First-principles data

According to r2SCAN+U and HSE06, LiFeSe4O10 [Pnc2] has a strongest infrared line of 702 cm-1, a strongest infrared line's intensity of 2415 km/mol, a total infrared intensity of 13376 km/mol and a highest polar longitudinal frequency of 911 cm-1.